Calculated properties

A substitutional Ba impurity at the La site (Ba(La)) in La2Ru3Fe (R-3m, no. 166) (1 in 8) was studied in r2SCAN meta-GGA (remark: doubtful: it includes the strain energy of another functional's geometry), where its energy of substitution equals 1.90 eV.